Calculated properties

With WC, we obtain for body-centered cubic molybdenum (under +3% shear between [001] and [110]) (remark: doubtful) an energy relative to the unstrained cell of 5.111 meV/atom.
With DFT-PBEsol, we obtain for rock-salt scandium bismuthide (space group Fm-3m) a shear modulus (Hill average) of 32.22 GPa, a Young's modulus (Hill average) of 82.82 GPa, an elastic constant C11 of 147.0 GPa, an elastic constant C12 of 22.96 GPa, an elastic constant C44 of 20.10 GPa and a highest zone-centre vibration of the computed cell of 194.2 cm⁻¹.
Calculations on As1 In3 P2 (space group I-4m2) with GFN1-xTB (tight binding) yield a shear modulus (Hill average) of 20.99 GPa, a Young's modulus (Hill average) of 56.63 GPa, an elastic constant C11 of 95.59 GPa, an elastic constant C12 of 38.72 GPa, an elastic constant C13 of 52.68 GPa and an elastic constant C33 of 82.64 GPa.
With DFT-PBE, we obtain for tungsten (W) (space group Im-3m) a density of states within about 0.2 eV of the Fermi level of 0.448 states/eV per atom and a mean Fermi velocity of 8.000 10⁵ m/s.
With DFT-PBEsol, we obtain for CaCN2 (space group R-3m) an elastic constant C33 of 211.1 GPa, an elastic constant C44 of 6.50 GPa and a Poisson's ratio (Hill average) of 0.382.
With DFT-PBE, we obtain for discandium carbide (Sc2C) (space group P-3m1) (same cell size and shape as Ta2C) (remark: without LO-TO splitting) a highest zone-center phonon of 550 cm-1.
With DFT-PBEsol, we obtain for Ruddlesden-Popper barium orthostannate (under uniaxial strain of -0.8% in the [001] direction) (remark: without LO-TO splitting) a highest zone-center phonon of 597 cm-1.
Calculations on hexagonal close-packed ruthenium with DFT-PBEsol yield a lattice constant a of 2.690 Å, a lattice constant c of 4.250 Å, a density of 12.60 g/cm³ and a mean distance to the nearest neighbour of 2.632 Å. In the lab, Ru (P63/mmc) shows a = 2.706, c = 4.28 Å (powder, 293 K, X-ray diffraction) and a density of 12.2 g/cm³ (hexagonal close packed).
With DFT-PBEsol, we obtain for ordered Sc0.75Ga0.25N (space group R-3m) a volume of 10.7 Å³/atom.
With MACE-MPA-0 (machine-learned potential), we obtain for B4 zinc oxide (under uniaxial strain of +2.25% in the [0001] direction) a lowest optical phonon at the zone centre (negative if imaginary) of 92.95 cm⁻¹.
With DFT-PBEsol, we obtain for ScAg2 (space group I4/mmm) a resistivity from phonons at 300 K (in the basal plane) of 8.820 μΩ cm, a resistivity from phonons at 300 K (along c) of 9.587 μΩ cm, an electron-phonon coupling constant λ of 0.137 and an electrons' mean free path at 300 K of 18.96 nm.
With DFT-PBEsol, we obtain for BeTe (space group F-43m) (at 0.5 GPa) a lattice constant a of 5.597 Å, a density of 5.175 g/cm³, a mean distance to the nearest neighbour of 2.424 Å, a shortest distance from Te to its first shell of neighbours of 2.424 Å, a longest distance from Te to its first shell of neighbours of 2.424 Å and a change in volume of -0.805 %. When BeTe (sphalerite, F-43m) at ambient pressure is measured, a = 5.626 Å (298 K). When BeTe (zincblende, F-43m) at ambient pressure is measured, the density is 5.09 g/cm³ (calculated (X-ray) density).
With EAM (force field), we obtain for WTa2Pt (space group P4/mmm) (remark: doubtful: it relaxed to a cell whose proportions differ from the given one's by over 8%) a shear modulus (Hill average) of 70.52 GPa, a Young's modulus (Hill average) of 190.0 GPa, an elastic constant C11 of 334.3 GPa, an elastic constant C12 of 131.2 GPa, an elastic constant C13 of 170.1 GPa and an elastic constant C33 of 254.1 GPa.
With DFT-PBE, we obtain for hcp rhenium (-2.4% biaxial strain parallel to (0001)) a density of states within about 0.2 eV of the Fermi level of 0.752 states/eV per atom, an energy relative to the unstrained cell of 44.53 meV/atom and a mean in-plane stress, positive in tension of -21.11 GPa.
Calculations on B1 Ge1 Li1 O4 (space group I-4) (+0.8% biaxial strain parallel to (001)) with DFT-PBEsol yield a lowest optical phonon at the zone centre (negative if imaginary) of 230.7 cm⁻¹, a mean lattice thermal conductivity at 300 K of 17.89 W/(m K), a lattice thermal conductivity across the c axis at 300 K of 18.55 W/(m K), a lattice thermal conductivity along the c axis at 300 K of 16.59 W/(m K) and a mean lattice thermal conductivity at 300 K with a single isotope of each element of 18.56 W/(m K).
Calculations on Cu1 S2 Sc1 (space group P3m1) (under uniaxial strain of -0.8% in the [0001] direction) with DFT-PBEsol yield a hole mass (harmonic mean over directions) of 0.396 m_e, an energy relative to the unstrained cell of 0.513 meV/atom and a uniaxial stress, positive in tension of -1.058 GPa.